{"formula": "MnIr₄ intermetallic", "sg": "I4/m", "case": "(001) slab, 5.7 Å thin film", "xc": "HSEsol", "remark": "not the ground state", "total magnetic moment per atom [μB/atom]": 0.52}